Computed values

1. Y3Co2Ge4 (space group #12): r²SCAN mean Y Bader volume 15.8 Å3, mean Co Bader volume 18.0 Å3, mean Ge Bader volume 23.2 Å3
2. TlTiVCl6 (space group C2/c): r2SCAN+U+rVV10 magnitude of the Ti spin magnetic moment with spin-orbit coupling 0.86 μB, magnitude of the V spin magnetic moment with spin-orbit coupling 2.47 μB
3. LaCu4Ag8 (space group #139): r²SCAN mean net atomic charge of La from Bader analysis 1.63 e, mean net atomic charge of Cu from Bader analysis -0.01 e, mean net atomic charge of Ag from Bader analysis -0.20 e
4. Rh2CuAl8 (space group #12): r²SCAN DOS(EF) 0.26 per eV per atom
5. Sr3Rh3Sn (space group Cmcm): r²SCAN 4d-projected local density of states at the Fermi level per eV per strontium atom 0.30, 4d-projected local density of states at the Fermi level per eV per rhodium atom 0.67, 5s-projected local density of states at the Fermi level per eV per tin atom 0.055, 5p-projected local density of states at the Fermi level per eV per tin atom 0.45
6. W2MoCoB3 (space group #63): r²SCAN Co-site Vzz 2.93 ×10²¹ V/m², η of the EFG at Co 0.35, abs(CQ) for Co 29.8 MHz, highest pure quadrupole resonance frequency of cobalt 6.31 MHz
7. Ba2VF6 (space group P21/c): r2SCAN+U opposite-spin valence band edge below the VBM 4.89 eV, energy separation between the spin-up and spin-down conduction band minima 0.14 eV
8. NiPd3Pt4 (space group #12): r²SCAN magnetic moment per atom 0.36 μB per atom
9. KZnSb (space group #187): HSE calculated energy band gap 1.24 eV
10. ordered W0.75Mo0.25 (space group #8): r²SCAN 5d-projected local density of states at the Fermi level per eV per tungsten atom 0.31, 4d-projected local density of states at the Fermi level per eV per molybdenum atom 0.41
11. Ho3Cu4Sn4 (space group C2/m): r²SCAN N(EF) including spin-orbit coupling 0.20 per eV per atom
12. MgZr2Al (space group #123): r²SCAN DOS(EF) 0.89 per eV per atom
13. CeHS (space group #194): r²SCAN abs(CQ) for S 1.36 MHz, highest pure quadrupole resonance frequency of sulfur 0.690 MHz
14. Ba2IrPdN (space group #123): r2SCAN+rVV10 mean Ba Bader volume 25.5 Å3, mean Ir Bader volume 26.3 Å3, mean Pd Bader volume 32.6 Å3, mean N Bader volume 11.9 Å3
15. TiNiAuAl (space group F-43m): HSE calculated energy band gap 0.00 eV
16. SiO2 (space group #72): r²SCAN CBM effective mass 0.51 m₀; vs observed: SiO2 (amorphous): electron mass = 0.5 m_e (film, tunnelling effective mass, thermally grown thin oxide, Fowler-Nordheim tunnelling)
17. TiNiIr2 (space group P4/mmm): r²SCAN abs(CQ) for Ni 5.37 MHz, highest pure quadrupole resonance frequency of nickel 2.69 MHz
18. LaSnGe (space group #63): r²SCAN bare plasma frequency ωpl 4.01 eV, square root of the mean-square Fermi velocity 6.03 ×10⁵ m/s, resistivity–mean free path product (ρλ) 20.7 ×10⁻¹⁶ Ω m², minimum plasma energy ħω_p 1.42 eV, maximum plasma frequency 5.34 eV, ρ × λ (best axis) 12.0 ×10⁻¹⁶ Ω m²
19. CsLiAlSb2 (space group #12): r2SCAN+rVV10 ΔEf -0.49 eV/atom
20. LiTl (space group #64): r²SCAN interband ε2 at 0.5 eV 110, interband ε2 at 0.75 eV 67, interband ε2 at 1 eV 55, interband ε2 at 1.25 eV 47, interband ε2 at 1.5 eV 33, interband ε2 at 2 eV 20
21. Sr2MgGe2O7 (space group #113): r²SCAN electron density-of-states effective mass 0.43 m₀, effective conduction band density of states (300 K) 7e+18 cm^-3, E_CB2 − E_CB1 1.96 eV, hole effective mass 9.2 m₀, valence-band density-of-states effective mass 19 m₀, effective DOS Nv (T = 300 K) 2.1e+21 cm^-3
22. YbCmSe3 (space group #63): r2SCAN+rVV10 shortest Yb–Se distance 2.73 Å, nearest-neighbour distance d(Cm–Se) 2.88 Å
23. MnFeAlSi (space group #47): r²SCAN occupation n_3d per Mn atom 5.9, occupied Mn 3d band centre relative to EF -2.79 eV, occupation n_3d per Fe atom 6.9, occupied Fe 3d band centre relative to EF -2.85 eV, occupation n_3p per Al atom 2.4, occupied Al 3p band centre relative to EF -5.12 eV
24. Y2Ni2SiC (space group #71): r²SCAN interband ε2 at 3 eV 9.0, interband ε2 at 5 eV 8.6